Compound  Symmetry  Case  Theory  Remark  Energy referenced to the calculation started from parallel spins [meV per Fe atom]
FeIr₂  No. 164  uud spin arrangement  LDA  doubtful  -32.41